Simulation summary

We ran r²SCAN on Sc₂AgSi₂ in P4/mbm, #127 and found that its ρph(300 K) in the ab plane is 32.26 μΩ cm, its 300 K lattice-scattering resistivity along c is 37.82 μΩ cm, its λe-ph is 0.430 and its electronic mean free path ℓ at 300 K is 5.267 nm.